Simulation summary

## willemite-II silicon nitride
r2SCAN results
K_0: 274 GPa
experiment: Si3N4 (phase not stated): bulk modulus = 235 GPa (ceramic)

## CuRe2O6 (Immm)
r2SCAN results
lowest plasma energy ħω_p over all polarisations: 2.63 eV
intermediate-to-maximum principal plasma frequency ratio: 0.46
flat-surface absorptance averaged over the solar spectrum: 42 %
visible light transmission (VLT) at 10 nm film thickness: 64 %
−Re(ε)/Im(ε) at a wavelength of 633 nm: 1.04
spectral reflectance at 633 nm: 59 %

## Ru2AlP (P21)
r2SCAN results
formation energy from the elements: -0.61 eV atom⁻¹

## NaErO2 (C2/c)
r2SCAN results
remark: 4f levels left out
calculated minimum direct energy gap: 4.98 eV

## La3BiO3 (C2/c)
r2SCAN results
formation energy from the elements: -3.06 eV atom⁻¹

## Ti2O2N (C2/c)
r2SCAN results
magnetic moment: 0.00 μ_B/atom

## TaTc (Pm-3m), (221)-oriented surface
r2SCAN results
electron work function: 4.06 eV

## Sr2La2Ge2O9 (P21/c)
r2SCAN results
K_0: 90 GPa

## TaMoN (P4/nmm)
r2SCAN, with independent particles results
imaginary refractive index k of the film at 365 nm: 2.50
film refractive index at 365 nm: 3.79

## Sr6La2Al4O15 (C2)
HSE06 results
calculated E_gap: 5.49 eV

## Y3AgCuAuTe6 (P3), temperature: 300
Boltzmann equation in r2SCAN results
lattice thermal conductivity (κ_xx + κ_yy + κ_zz)/3 at 300 K (r2SCAN, BTE): 0.56 W/(m·K)
lowest directional κ_L at 300 K (r2SCAN, phonon BTE): 0.44 W/(m·K)
lattice thermal conductivity anisotropy ratio κ_max/κ_min at 300 K (BTE, r2SCAN): 1.40
r2SCAN Boltzmann-equation mean phonon linewidth relative to frequency at 300 K: 7.67 %
wave-like tunneling fraction of the lattice thermal conductivity at 300 K from the Boltzmann transport equation with r2SCAN: 31.39 %

## PoSe3 (P-3m1)
optB86b-vdW results
remark: with spin-orbit coupling
energy relative to competing phases: 78 meV per atom

## NdCrOSeS (C2/m), (001)-oriented surface
r2SCAN results
remark: may be polar
E_surf: 1.03 J/m2

## L21 Co2HfSn
r2SCAN results
formation energy from the elements: -0.39 eV atom⁻¹

## TaSe5 (Cmcm), (041)-oriented surface
r2SCAN+rVV10 results
E_surf: 0.25 J/m2

## Ba4LaO4 (I4/m)
r2SCAN results
calculated E_gap: 0.00 eV